Compound  Space group  Case  Method  Remark  Result
Nb<sub>4</sub>CrFeB<sub>4</sub>  P4/m  -  DFT (LDA)  -  MAE per atom (> 0 for easy axis) -0.001 meV/atom; volumetric magnetocrystalline anisotropy K<sub>mc</sub> (positive for easy axis, negative for easy plane) -0.019 MJ/m³; orbital magnetic moment of the most magnetic element 0.048 Bohr magnetons; mixing energy relative to Nb<sub>2</sub>FeB<sub>2</sub> and Nb<sub>2</sub>CrB<sub>2</sub> in the P4/mbm structure -3.360 meV/atom; VRH Poisson's ratio 0.230; longitudinal sound velocity v<sub>l</sub> (polycrystalline) 8.167 km s⁻¹
MnTe<sub>2</sub>  P-3m1  ultrathin sheet, 3-layer slab  rVV10  doubtful  MAE per atom (> 0 for easy axis) 0.617 meV/atom
(0 0 1) FePt<sub>2</sub> surface  I4/mmm  17.0 Å thick layer  DFT (PBEsol)  doubtful  MAE per atom (> 0 for easy axis) 1.835 meV/atom
NiPt  I4<sub>1</sub>/amd  -  DFT (PBEsol)  doubtful  MAE per atom (> 0 for easy axis) -0.164 meV/atom; volumetric magnetocrystalline anisotropy K<sub>mc</sub> (positive for easy axis, negative for easy plane) -2.039 MJ/m³
MnSeTe  P3m1  sheet, 3 layers  rVV10  doubtful  MAE per atom (> 0 for easy axis) 0.353 meV/atom
ZrMnZn<sub>3</sub>Cu  R3m  -  DFT (LDA)  -  MAE per atom (> 0 for easy axis) 0.000 meV/atom; volumetric magnetocrystalline anisotropy K<sub>mc</sub> (positive for easy axis, negative for easy plane) -0.003 MJ/m³; orbital magnetic moment of the most magnetic element 0.030 Bohr magnetons; mixing energy relative to ZrMnZn<sub>4</sub> and ZrMnCu<sub>4</sub> in the F-43m structure -22.91 meV/atom; VRH Poisson's ratio 0.285; longitudinal sound velocity v<sub>l</sub> (polycrystalline) 5.455 km s⁻¹
Pt2Ni  I4/mmm  (001) surface, 5.5 Å film  DFT (PBEsol)  doubtful  MAE per atom (> 0 for easy axis) -0.888 meV/atom; areal magnetocrystalline anisotropy energy density of the film (easy axis positive) -5.775 mJ/m²
Cr<sub>4</sub>Ru<sub>8</sub>BeSn<sub>3</sub>  Pm-3m  -  DFT (LDA)  not the ground state  MAE per atom (> 0 for easy axis) 0.000 meV/atom; volumetric magnetocrystalline anisotropy K<sub>mc</sub> (positive for easy axis, negative for easy plane) 0.000 MJ/m³; orbital magnetic moment of the most magnetic element 0.000 Bohr magnetons; mixing energy relative to CrRu<sub>2</sub>Sn and CrRu<sub>2</sub>Be in the Fm-3m structure 38.93 meV/atom; VRH Poisson's ratio 0.328; longitudinal sound velocity v<sub>l</sub> (polycrystalline) 6.076 km s⁻¹
Co<sub>4</sub>NiPd<sub>3</sub>  P-6m2  -  DFT (PBEsol)  doubtful  MAE per atom (> 0 for easy axis) 0.116 meV/atom; volumetric magnetocrystalline anisotropy K<sub>mc</sub> (positive for easy axis, negative for easy plane) 1.528 MJ/m³
Fe<sub>2</sub>Te  P-3m1  -  rVV10  doubtful  MAE per atom (> 0 for easy axis) 0.169 meV/atom; volumetric magnetocrystalline anisotropy K<sub>mc</sub> (positive for easy axis, negative for easy plane) 1.486 MJ/m³
Mn<sub>4</sub>Fe<sub>3</sub>RuNi<sub>4</sub>Ga<sub>4</sub>  P-43m  -  DFT (LDA)  -  MAE per atom (> 0 for easy axis) 0.000 meV/atom; volumetric magnetocrystalline anisotropy K<sub>mc</sub> (positive for easy axis, negative for easy plane) 0.000 MJ/m³; orbital magnetic moment of the most magnetic element 0.024 Bohr magnetons; mixing energy relative to MnRuNiGa and MnFeNiGa in the F-43m structure 0.239 meV/atom; VRH Poisson's ratio 0.329; longitudinal sound velocity v<sub>l</sub> (polycrystalline) 6.142 km s⁻¹
V<sub>3</sub>CrPt<sub>12</sub>  Im-3m  -  DFT (LDA)  -  MAE per atom (> 0 for easy axis) 0.000 meV/atom; volumetric magnetocrystalline anisotropy K<sub>mc</sub> (positive for easy axis, negative for easy plane) 0.000 MJ/m³; orbital magnetic moment of the most magnetic element 0.093 Bohr magnetons; mixing energy relative to VPt<sub>3</sub> and CrPt<sub>3</sub> in the Pm-3m structure -14.62 meV/atom; VRH Poisson's ratio 0.304; longitudinal sound velocity v<sub>l</sub> (polycrystalline) 5.008 km s⁻¹